Computed values

Within r²SCAN+rVV10, Si–N–H glass (56 at.% Si, 15 at.% N and 29 at.% H, 2.368 g/cc) (remark: a learned potential made the glass) is found to have a vibrational specific heat (harmonic, T = 100 K) of 0.278 kJ/(kg K), a vibrational specific heat (harmonic, T = 150 K) of 0.446 kJ/(kg K), a vibrational specific heat (harmonic, T = 200 K) of 0.591 kJ/(kg K), a vibrational specific heat (harmonic, T = 250 K) of 0.712 kJ/(kg K), a vibrational specific heat (harmonic, T = 300 K) of 0.809 kJ/(kg K) and a vibrational specific heat (harmonic, T = 400 K) of 0.948 kJ/(kg K). glassy B₃₀Co₂₂Fe₄₈ was studied in r2SCAN meta-GGA (remark: a learned potential made the glass; this method failed its lab check), where its vibrational thermal conductivity at 300 K equals 0.92 W/m-K. Within r²SCAN+rVV10, Si₀.₉₄Y₀.₀₆OxNy glass (N/(N+O) = 0.35) (remark: a learned potential made the glass) is found to have a κ_min (Cahill-Pohl, 300 K) of 1.3 W/m-K, a high-temperature minimum thermal conductivity (Cahill model) of 1.6 W/m-K, a longitudinal sound velocity of 7.31 km/s and a transverse sound velocity v_t of 4.28 km/s. amorphous W68Al14B12Zr6 was studied in r2SCAN meta-GGA (remark: a learned potential made the glass), where its dens. equals 14.693 g/cc, its average number of nearest neighbors per atom equals 12.23, its average nearest-neighbor bond length equals 2.799 angstrom and its ΔE_form equals 0.181 eV per atom.